Within DFT (PBE), the (11-20) surface of Hg2STe (space group P3m1) (4.4 Å film) (remark: doubtful: it includes the strain energy of another functional's geometry) is found to have a specific surface energy of 0.1 J/m2.

The (001) surface plane of rock-salt NbC (d<sub>slab</sub> = 4.5 Å) was studied in DFT (PBE), where its specific surface energy equals 1.6 J/m2. Experimentally, NbC (Fm-3m) has a mean surface energy of 2.35 J/m².

The (110) surface plane of tetragonal Cd2 Zr1 (space group I4/mmm) (d<sub>slab</sub> = 6.6 Å) was studied in PET-OMat-S (machine-learned potential), where its specific surface energy equals 1.1 J/m2.

Within PBEsol+D3(BJ), the (11-20) surface of BeCdZnSe3 (space group P3m1) (5.9 Å film) (remark: doubtful: it includes the strain energy of another functional's geometry) is found to have a specific surface energy of 0.6 J/m2.

Within MACE-MPA-0 (machine-learned potential), the (11-20) surface plane of rhombohedral ordered InP<sub>0.5</sub>Sb<sub>0.5</sub> (space group R-3m) (d<sub>slab</sub> = 8.0 Å) is found to have a specific surface energy of 0.3 J/m2.

Within PET-OMat-S (machine-learned potential), the (101) surface plane of tetragonal B2 Ir2 Zn1 (space group I4/mmm) (d<sub>slab</sub> = 5.8 Å) is found to have a specific surface energy of 1.8 J/m2.

Within PBEsol+D3(BJ), the (100) surface plane of orthorhombic Al2 As3 Ga3 P2 (space group Imm2) (d<sub>slab</sub> = 4.0 Å) (remark: doubtful: it includes the strain energy of another functional's geometry) is found to have a specific surface energy of 0.9 J/m2.

The (10-10) surface plane of hexagonal Mg2 Pt1 Si1 (space group P6<sub>3</sub>/mmc) (d<sub>slab</sub> = 11.0 Å) was studied in DFT-LDA, where its specific surface energy equals 1.6 J/m2.

Within DFT (PBE), the (11-20) surface plane of trigonal Ag1 Cl2 Cu1 (space group P3m1) (d<sub>slab</sub> = 3.9 Å) is found to have a specific surface energy of 0.0 J/m2.

The (110) surface plane of monoclinic ordered Sc<sub>0.8</sub>Al<sub>0.2</sub>N (space group C2/m) (d<sub>slab</sub> = 8.8 Å) was studied in SCAN (remark: doubtful: it includes the strain energy of another functional's geometry), where its specific surface energy equals 3.0 J/m2.

Within PET-OMAD-S (machine-learned potential), the (11-20) surface plane of trigonal C1 Ti1 W1 (space group P3m1) (d<sub>slab</sub> = 6.0 Å) is found to have a specific surface energy of 3.6 J/m2.

Within rev-vdW-DF2, the (100) surface of Sc3In2N5 (space group C2/m) (4.7 Å film) (remark: doubtful: it includes the strain energy of another functional's geometry) is found to have a specific surface energy of 3.1 J/m2.

Within PET-OMAD-S (machine-learned potential), the (100) surface plane of bct Sn (space group I4/mmm) (d<sub>slab</sub> = 6.0 Å) is found to have a specific surface energy of 0.4 J/m2. As measured, Sn (I41/amd) has a mean surface energy of 0.685 J/m² (in Sn vapour, wire stretching).

The (100) surface plane of orthorhombic La4 N2 Se3 (space group Pnnm) (d<sub>slab</sub> = 14.4 Å) was studied in r2SCAN+SOC (remark: doubtful: it includes the strain energy of another functional's geometry), where its specific surface energy equals 1.1 J/m2.

Within PET-OMAD-S (machine-learned potential), the (11-20) surface plane of rhombohedral ordered CaSe<sub>0.5</sub>Te<sub>0.5</sub> (space group R-3m) (d<sub>slab</sub> = 8.7 Å) is found to have a specific surface energy of 0.7 J/m2.

The (001) surface plane of monoclinic K1 S2 Sb1 (space group C2/c) (d<sub>slab</sub> = 14.6 Å) was studied in DFT (PBEsol), where its specific surface energy equals 0.2 J/m2.